First-principles data

rev-vdW-DF2 run on CH3O-covered Ir(211), periodic surface cell of 1.09 square nanometres finished: work function at a coverage of 9.1 per nm² = 3.65 eV, Δq_Bader per adsorbate (mean, negative for electron gain) at 9.1 nm⁻² = -0.42 e, work function at a coverage of 11.0 per nm² = 3.76 eV, Δq_Bader per adsorbate (mean, negative for electron gain) at 11.0 nm⁻² = -0.42 e
rev-vdW-DF2 run on CHC(ads) on CoSi2(110), mixed Co–Si termination, periodic surface cell of 1.21 square nanometres (remark: lies above a mixture of thinner and denser layers in rev-vdW-DF2) finished: work function at a coverage of 7.4 per nm² = 4.14 eV, Δq_Bader per adsorbate (mean, negative for electron gain) at 7.4 nm⁻² = -1.28 e, work function at a coverage of 8.2 per nm² = 4.14 eV, Δq_Bader per adsorbate (mean, negative for electron gain) at 8.2 nm⁻² = -1.17 e
RPBE on rescaled r2SCAN geometries run on RuAl (ruthenium monoaluminide) (No. 221), freestanding [110]-oriented nanowire, 0.57 nm in diameter,, Al4Ru4 per period, 8 atoms in total (remark: this method missed its lab check on elements' work functions) finished: work function Φ = 4.11 eV
RPBE on rescaled r2SCAN geometries run on Ag (metallic silver) (No. 225), free-standing (100) slab, 1.23 nm thick,, 6 monolayers (remark: this method missed its lab check on elements' work functions) finished: work function Φ = 4.04 eV
rev-vdW-DF2 run on 1,3-CHD/Rh(211), 1.78 nm² cell, chd: 1,3-cyclohexadiene finished: work function at a coverage of 0.6 per nm² = 4.63 eV, Δq_Bader per adsorbate (mean, negative for electron gain) at 0.6 nm⁻² = -0.03 e, work function at a coverage of 1.1 per nm² = 4.32 eV, Δq_Bader per adsorbate (mean, negative for electron gain) at 1.1 nm⁻² = -0.08 e, work function at a coverage of 1.7 per nm² = 4.05 eV, Δq_Bader per adsorbate (mean, negative for electron gain) at 1.7 nm⁻² = -0.12 e
r2SCAN+rVV10 run on bare TiN(100), full inhibitor layer of butyl(dimethylamino)dimethylsilane (bound by SiMe2(nBu)(NMe2) → SiC8H20N* + ½ H2), 1.78 nm² cell, 1.7 molecules per nm² (remark: this layer may not form) finished: electron work function = 2.64 eV
rev-vdW-DF2 run on Al adatom layer on Al-terminated Al3Ta(110), periodic surface cell of 1.4 square nanometres finished: work function at a coverage of 0.7 per nm² = 4.09 eV, Δq_Bader per adsorbate (mean, negative for electron gain) at 0.7 nm⁻² = 0.01 e, work function at a coverage of 17.2 per nm² = 4.35 eV, Δq_Bader per adsorbate (mean, negative for electron gain) at 17.2 nm⁻² = 0.03 e
r2SCAN+rVV10 run on clean Ni(100) surface after uptake of 4.2 N atoms/nm², in-plane supercell area: 0.96 nm2 (remark: its electronic state is in doubt; this method missed its lab check on level shifts) finished: WF = 5.27 eV, Δφ vs. the unmodified surface = 0.22 eV
r2SCAN+rVV10 run on fully strained (unrelaxed in-plane) epitaxial Nb layer on W(110), 3 monolayers finished: WF = 4.83 eV, minimum interatomic distance between the first monolayer and substrate W = 2.81 Å, Bader atomic charge averaged over the first layer = 0.25 e, magnitude of the topmost atomic layer's Hirshfeld magnetic moment per atom (spin only) = 0.00 Bohr magnetons, surface d-band center vs. E_F, top layer = 1.02 eV
r2SCAN+rVV10 run on fully strained (unrelaxed in-plane) epitaxial Co layer on Au(111), 2 monolayers finished: WF = 4.04 eV, minimum interatomic distance between the first monolayer and substrate Au = 2.69 Å, Bader atomic charge averaged over the first layer = 0.23 e, magnitude of the topmost atomic layer's Hirshfeld magnetic moment per atom (spin only) = 2.14 Bohr magnetons, surface d-band center vs. E_F, top layer = -2.13 eV
rev-vdW-DF2 run on CHC-covered Mo(111), periodic surface cell of 1.2 square nanometres (remark: lies above a mixture of thinner and denser layers in rev-vdW-DF2) finished: work function at a coverage of 11.6 per nm² = 4.30 eV, Δq_Bader per adsorbate (mean, negative for electron gain) at 11.6 nm⁻² = -0.95 e
rev-vdW-DF2 run on atomic fluorine adsorbed as a layer on Al-terminated Al3Ti(110), periodic surface cell of 1.4 square nanometres (remark: the surface itself rearranges; may be far too high, as forms that rebuild the surface were set aside) finished: work function at a coverage of 15.0 per nm² = 4.84 eV, Δq_Bader per adsorbate (mean, negative for electron gain) at 15.0 nm⁻² = -0.92 e, work function at a coverage of 18.6 per nm² = 4.45 eV, Δq_Bader per adsorbate (mean, negative for electron gain) at 18.6 nm⁻² = -0.92 e
rev-vdW-DF2 run on adlayer of dmap on Cu(111), 1.41 nm² cell, dmap: 1-dimethylamino-2-propoxide (remark: the surface itself rearranges; a forced packing, past saturation) finished: work function at a coverage of 5.7 per nm² = 3.82 eV, Δq_Bader per adsorbate (mean, negative for electron gain) at 5.7 nm⁻² = -0.55 e
r2SCAN meta-GGA run on PtAl (P213), free-standing 1.72 nm thick (110) film, 30 atomic layers, both faces Al-terminated and cut 0.65 Å above the next Al/Pt layer (remark: this method missed its lab check on elements' work functions) finished: work function Φ = 4.69 eV
rev-vdW-DF2 run on layer of adsorbed C5H5 on the Hf/N-terminated HfN(100) slab, periodic surface cell of 1.54 square nanometres finished: work function at a coverage of 2.6 per nm² = 3.45 eV, Δq_Bader per adsorbate (mean, negative for electron gain) at 2.6 nm⁻² = -0.65 e
rev-vdW-DF2 run on Si adatom layer on Si-terminated Mo3Si(110), periodic surface cell of 1.35 square nanometres finished: work function at a coverage of 8.9 per nm² = 4.97 eV, Δq_Bader per adsorbate (mean, negative for electron gain) at 8.9 nm⁻² = -0.05 e, work function at a coverage of 11.8 per nm² = 4.67 eV, Δq_Bader per adsorbate (mean, negative for electron gain) at 11.8 nm⁻² = -0.04 e, work function at a coverage of 14.8 per nm² = 4.70 eV, Δq_Bader per adsorbate (mean, negative for electron gain) at 14.8 nm⁻² = -0.03 e
PBEsol on rescaled r2SCAN geometries run on TiSi2 (titanium disilicide) (No. 70), freestanding [100]-oriented nanowire, 0.75 nm in diameter,, axes chosen so that a < b < c, 15-atom Ti5Si10 repeat unit (remark: this method missed its lab check on elements' work functions; partly reconstructed from the ideal cut) finished: work function Φ = 4.39 eV
r2SCAN meta-GGA run on RhAl (rhodium aluminide) (No. 221), free-standing (111) slab, 1.8 nm thick,, 21-layer slab, Al-terminated on both sides (remark: this method missed its lab check on elements' work functions) finished: work function Φ = 4.69 eV
rev-vdW-DF2 run on NO overlayer on NiSi(010) (mixed Ni/Si termination, b < a < c), periodic surface cell of 1.16 square nanometres finished: work function at a coverage of 5.2 per nm² = 5.66 eV, Δq_Bader per adsorbate (mean, negative for electron gain) at 5.2 nm⁻² = -1.60 e, work function at a coverage of 6.9 per nm² = 5.42 eV, Δq_Bader per adsorbate (mean, negative for electron gain) at 6.9 nm⁻² = -1.23 e
r2SCAN+rVV10 run on fully strained (unrelaxed in-plane) epitaxial Re layer on Pt(100), 2 monolayers finished: WF = 4.74 eV, minimum interatomic distance between the first monolayer and substrate Pt = 2.77 Å, Bader atomic charge averaged over the first layer = 0.41 e, magnitude of the topmost atomic layer's Hirshfeld magnetic moment per atom (spin only) = 0.00 Bohr magnetons, surface d-band center vs. E_F, top layer = -0.65 eV
r2SCAN meta-GGA run on IrAl (No. 221), freestanding [110]-oriented nanowire, 1.21 nm in diameter,, Al18Ir18 per period, 36 atoms in total (remark: this method missed its lab check on elements' work functions; magnetic here, unlike the bulk, perhaps spuriously) finished: work function Φ = 4.54 eV
PBEsol on rescaled r2SCAN geometries run on Au (gold) (No. 225), free-standing (111) slab, 2.38 nm thick,, 10 monolayers (remark: this method missed its lab check on elements' work functions) finished: work function Φ = 5.28 eV
r2SCAN+rVV10 run on pseudomorphic magnesium on a bare ZrN (100) surface, 1-ML overlayer finished: WF = 3.01 eV, minimum interatomic distance between the first monolayer and substrate N = 2.22 Å, magnitude of the topmost atomic layer's Hirshfeld magnetic moment per atom (spin only) = 0.00 Bohr magnetons
rev-vdW-DF2 run on NH(ads) on NiAl(110), mixed Al–Ni termination, periodic surface cell of 0.94 square nanometres (remark: lies above a mixture of thinner and denser layers in rev-vdW-DF2) finished: work function at a coverage of 4.3 per nm² = 3.96 eV, Δq_Bader per adsorbate (mean, negative for electron gain) at 4.3 nm⁻² = -1.39 e
rev-vdW-DF2 run on atomic fluorine adsorbed as a layer on Si-terminated NiSi2(111), periodic surface cell of 1.15 square nanometres (remark: the surface itself rearranges; may be far too high, as forms that rebuild the surface were set aside) finished: work function at a coverage of 10.4 per nm² = 6.77 eV, Δq_Bader per adsorbate (mean, negative for electron gain) at 10.4 nm⁻² = -0.84 e, work function at a coverage of 13.0 per nm² = 6.78 eV, Δq_Bader per adsorbate (mean, negative for electron gain) at 13.0 nm⁻² = -0.84 e, work function at a coverage of 16.5 per nm² = 6.98 eV, Δq_Bader per adsorbate (mean, negative for electron gain) at 16.5 nm⁻² = -0.83 e
r2SCAN+rVV10 run on pseudomorphic Fe film on the bare Ti-terminated TiN(111) surface, 3 monolayers (remark: the slab's magnetism may be an artefact) finished: WF = 4.06 eV, minimum interatomic distance between the first monolayer and substrate Ti = 2.72 Å, Bader atomic charge averaged over the first layer = -0.44 e, magnitude of the topmost atomic layer's Hirshfeld magnetic moment per atom (spin only) = 3.21 Bohr magnetons, surface d-band center vs. E_F, top layer = -1.28 eV
r2SCAN+rVV10 run on one Ga atom on free-standing pristine graphene, where it lands, in a periodic sheet of 72 atoms finished: work function on the adatom side of the sheet = 3.25 eV
r2SCAN+rVV10 run on fully strained (unrelaxed in-plane) epitaxial W layer on Pd(110), 2 monolayers (remark: the slab's magnetism may be an artefact) finished: WF = 4.37 eV, minimum interatomic distance between the first monolayer and substrate Pd = 2.71 Å, Bader atomic charge averaged over the first layer = 0.48 e, magnitude of the topmost atomic layer's Hirshfeld magnetic moment per atom (spin only) = 0.19 Bohr magnetons, surface d-band center vs. E_F, top layer = 0.23 eV
rev-vdW-DF2 run on CH3CH(CH3)O(ads) on Ti5Si3(0001), mixed Si–Ti termination, periodic surface cell of 1.44 square nanometres (remark: the program warned about an electronic state) finished: work function at a coverage of 0.7 per nm² = 3.87 eV, Δq_Bader per adsorbate (mean, negative for electron gain) at 0.7 nm⁻² = -0.72 e, work function at a coverage of 1.4 per nm² = 3.34 eV, work function at a coverage of 2.8 per nm² = 2.95 eV, work function at a coverage of 3.5 per nm² = 2.98 eV, work function at a coverage of 4.2 per nm² = 3.06 eV
PBEsol on rescaled r2SCAN geometries run on Ru (P63/mmc), free-standing 1.17 nm thick (10-10) film, 10 atomic layers, both faces Ru-terminated and cut 0.78 Å above the next layer, with 8.7 O atoms/nm² adsorbed in an ordered layer on the top face (remark: this method missed its lab check on elements' work functions) finished: electron work function W, mean of the top and bottom sides = 5.32 eV
rev-vdW-DF2 run on adlayer of acac on Sc/Si-terminated ScSi(010) (axes c < a < b), 1.6 nm² cell, acac: acetylacetonate (remark: the program warned about an electronic state) finished: work function at a coverage of 3.8 per nm² = 2.81 eV, Δq_Bader per adsorbate (mean, negative for electron gain) at 3.8 nm⁻² = -0.81 e
r2SCAN meta-GGA run on Mo2N (dimolybdenum nitride) (No. 141), freestanding [110]-oriented nanowire, 0.55 nm in diameter,, Mo8N4 per period, 12 atoms in total (remark: this method missed its lab check on elements' work functions; partly reconstructed from the ideal cut; magnetic here, unlike the bulk, perhaps spuriously; counted from a Fermi level inside its gap) finished: work function Φ = 3.90 eV